* CsNdSe2 (space group R-3m): SevenNet-l3i5 (machine-learned potential) bulk modulus 30 GPa
* Ga2AlIn2As5 (space group R3m): DFT (PBEsol) bulk modulus 63 GPa
* Pb4Si3C (space group P3m1): DFT-LDA bulk modulus 62 GPa
* NaSr2LiCl6 (space group R3): DFT (PBEsol) bulk modulus 21 GPa